{"formula": "YIn8", "sg": "I4/mmm", "xc": "r2SCAN", "worst-axis resistivity scaling figure of merit ρ0 × λ [×10⁻¹⁶ Ω m²]": 15.9}
{"formula": "C10H9ClN2O4", "sg": "P21", "xc": "r2SCAN+rVV10", "m*_DOS (electrons) [mₑ]": 16, "CB effective density of states at 300 K [cm^-3]": 1.7e+21, "CB1–CB2 separation [eV]": 0.00, "valence-band hole effective mass [mₑ]": 7.5, "mdh* [mₑ]": 16, "effective density of states for holes at T = 300 K [cm^-3]": 1.6e+21}